First-principles data

Q: What does r2SCAN meta-GGA give for CaMnO2 (space group P4/mmm) (remark: not the ground state)?
A: The mass density is 4.344 g/cm³, the mean nearest-neighbor separation is 2.085 Å, the lattice parameter a is 3.878 Å, the lattice parameter c is 3.229 Å and the average Mn-site bond length (4 nearest neighbors) is 1.939 Å.